DFT results

With DFT (r2SCAN), we obtain for substitutional S on the N site at a perfect basal ⟨a⟩ screw dislocation in AlN [P6_3mc] (Burgers vector 1/3⟨11-20⟩, line along ⟨11-20⟩, core structure: shuffle set, in the middle of a six-membered ring, one defect per 12.4 Å of line) a S nearest-neighbour distance at the dislocation core (q = +1) of 2.26 Å, a Löwdin charge on S at the dislocation core in charge state +1 of -0.25 e, a lowest-energy site to core center distance (q = +1) of 1.4 Å and a Voronoi excess volume, before segregation, of its most favourable core site at charge +1 of 4.6 %.